Computed values

Within r2SCAN, one N atom replacing one O atom in a-InGaZnO4 (charge +1, as N bonded to an O, with O bonded to Zn at 2.07 Å, In at 2.17 Å, Zn at 2.46 Å, and N bonded to Zn at 1.89 Å, Zn at 1.93 Å, Zn at 1.96 Å) (remark: a learned potential made the glass) is found to have a R_O-N of 1.530 Å, a highest harmonic LVM wavenumber of the defect in a rigid host of 765 cm-1, a Bader partial charge on that oxygen of -0.89 e and a Bader partial charge on that nitrogen of -0.87 e.